Computed values

Calculations on Ge2Y (I4/mmm) with HSE12s yield a calculated electronic band gap of 0.00 eV. Measurements on Ge2Y (phase not stated) find a band gap of 0 eV (a metal, no gap).
With evGW@r2SCAN, we obtain for BiCs3CuRb2Sb (R3m) a calculated electronic band gap of 1.80 eV.
Calculations on SiGe5O12 (Cm) (at 6 GPa) with GW (G0W0@HSE06) yield a calculated electronic band gap of 7.17 eV.
With HSE12s, we obtain for AuNiSn2 (P21/m) a calculated electronic band gap of 0.00 eV.
Calculations on FePt7Si2 (I4/mmm) with DFT (PBEsol) yield a calculated electronic band gap of 0.00 eV.
Calculations on ReS2Se2V (P-6m2) with DFT-LDA yield a calculated electronic band gap of 0.00 eV.
With HSE06 hybrid DFT, we obtain for HfNbSe2Te2 (C2/m) (-1% biaxial strain in the (100) plane) a calculated electronic band gap of 0.00 eV.
With DSH+SOC, we obtain for KNaRbSb (P-6m2) a calculated electronic band gap of 1.12 eV.